Simulation summary

Calculations on a surface Ru atom (bonded to 9 Ru, and to Si of the adsorbate; level with the adsorbate-free surface's top heavy atom; one of 3 alike) beside the adsorbed product of the step SiH2Cl* → SiH2* + Cl* (earlier: SiH2Cl2 dissociates at its bond to Cl) on clean Ru(0001) surface (adsorption density 0.99 nm⁻²) with r2SCAN+rVV10 (remark: two H had left the Si atom beforehand, which the equation doesn't show; the product may have lower forms) yield a minimum Ru–Ru bond length of 2.58 Å, an upper end of the Ru–Ru bond-length range of 2.89 Å and a substrate–adsorbate bond distance d(Ru–Si) of 2.34 Å.